TiMnFePt [#216], +0.75% (001) biaxial strain / DFT-PBEsol / atomic orbital magnetic moment (most magnetic element): 0.026 μ_B / ΔE vs. the undeformed cell: 0.613 meV per atom / average in-plane stress (tensile positive): 1.167 GPa
CaFeIrGe2 [#119] / DFT (LDA) / atomic orbital magnetic moment (most magnetic element): -0.002 μ_B / VRH Poisson's ratio: 0.298 / longitudinal sound speed in the polycrystalline material: 4.862 km/s / polycrystalline transverse sound velocity: 2.608 km/s / ΘD (elastic): 341.2 K